| Formula | Space group | Case | Theory | Result |
|---|---|---|---|---|
| rhombohedral MoSTe | R3m | - | LDA | calculated direct band gap 1.358 eV |
| W4S7Te | P3m1 | neutral W vacancy (site 3 of 4), 36-atom cell, from the pure elements | r²SCAN+D3(BJ) | defect formation energy 6.47 eV |